At the RPBE ΔSCF on r2SCAN+rVV10 geometries level, a surface Si atom (bonded to 3 Co, and to N of the adsorbate; 0.1 Å above the adsorbate-free surface's top heavy atom) beside reacted SiH2(NEt2)2 (split into C8H21N2Si (on Co and Si) and H (on Co)) on bare CoSi2(111), ending in a Si-Co-Si trilayer (coverage 0.91 per nm²) (remark: its lab check passed, but had no case like this; other products may be lower) shows a core-level Si 2p3/2 binding energy (from the Fermi level, calibrated to one measured line) of 99.60 eV and a core-level Si 2p3/2 binding-energy shift (relative to the substrate's own line) of 0.10 eV.

At the PBEsol ΔSCF on r2SCAN+rVV10 geometries level, a surface Si atom (bonded to H and 2 Si, and to C of the adsorbate; 0.1 Å above the adsorbate-free surface's top heavy atom) beside reacted COS (inserted into a surface Si-Si bond) on hydrogen-passivated Si(100)-2×1 surface with a single H on every dimer atom (coverage 0.85 per nm²) (remark: its lab check passed, but had no case like this; other products may be lower) shows a core-level Si 2p3/2 binding energy (from the vacuum level of the adsorbate-free surface, calibrated to one measured line) of 104.39 eV and a core-level Si 2p3/2 binding-energy shift (relative to the substrate's own line) of 0.40 eV.

At the r2SCAN ΔSCF on r2SCAN+rVV10 geometries level, a Si atom (bonded to 4 O) of gaseous tetraethoxysilane (Si(OEt)4) (isolated molecule) shows a core-level Si 2p3/2 binding energy (from the vacuum level, calibrated to one measured line) of 107.50 eV, a core-level Si 2p3/2 binding-energy shift (relative to Si bonded to 4 H in gaseous SiH4) of 0.40 eV, an initial-state part of the Si 2p3/2 shift (relative to Si bonded to 4 H in gaseous SiH4) of 0.64 eV and a final-state (screening) part of the Si 2p3/2 shift (relative to Si bonded to 4 H in gaseous SiH4) of -0.24 eV.

According to RPBE ΔSCF on r2SCAN+rVV10 geometries, a surface Si atom (bonded to 4 Ni and Si, and to C of the adsorbate; 0.1 Å above the adsorbate-free surface's top heavy atom) beside reacted CF2 (split into CF (on Ni and Si) and F (on Si)) on clean NiSi(010) slab (Miller indices referred to the Pnma cell with b shortest) (coverage 0.89 per nm²) (remark: its lab check passed, but had no case like this; the thin slab distorts; the surface is metastable, as it has a lower form; other products may be lower) has a core-level Si 2p3/2 binding energy (from the Fermi level, calibrated to one measured line) of 99.30 eV and a core-level Si 2p3/2 binding-energy shift (relative to the substrate's own line) of -0.38 eV.

At the HSE06 ΔSCF on r2SCAN+rVV10 geometries level, a surface Si atom (bonded to 3 O, and to F of the adsorbate; 1.7 Å below the adsorbate-free surface's top heavy atom) beside reacted F2 (split into F (on Si) and FHO (with OH from the slab, with no bond to the surface)) on a-SiO2 with OH coverage of 4.1 nm⁻² (coverage 0.69 per nm²) (remark: its lab check passed, but had no case like this; one small patch, and a learned potential made the glass; the surface is metastable, as it has a lower form; other products may be lower) shows a core-level Si 2p3/2 binding energy (from the vacuum level of the adsorbate-free surface, calibrated to one measured line) of 109.20 eV and a core-level Si 2p3/2 binding-energy shift (relative to the substrate's own line) of 0.29 eV.

According to HSE06 ΔSCF on r2SCAN+rVV10 geometries, a Si atom (bonded to H and 3 N) of intact adsorbed SiH(NMe2)3 on bare (0001) surface of α-Al2O3 (coverage 0.73 per nm²) (remark: its lab check passed, but had no case like this) has a core-level Si 2p3/2 binding energy (from the vacuum level of the adsorbate-free surface, calibrated to one measured line) of 108.07 eV.

At the HSE06 ΔSCF on r2SCAN+rVV10 geometries level, a surface Si atom (bonded to 3 N, and to Ru of the adsorbate; 0.1 Å below the adsorbate-free surface's top heavy atom) beside intact adsorbed RuCp2 on bare β-Si3N4(0001) (coverage 0.67 per nm²) (remark: its lab check passed, but had no case like this; the surface is metastable, as it has a lower form; partly dissociated, with a bond stretched by over 18%) shows a core-level Si 2p3/2 binding energy (from the vacuum level of the adsorbate-free surface, calibrated to one measured line) of 107.13 eV and a core-level Si 2p3/2 binding-energy shift (relative to the substrate's own line) of 0.32 eV.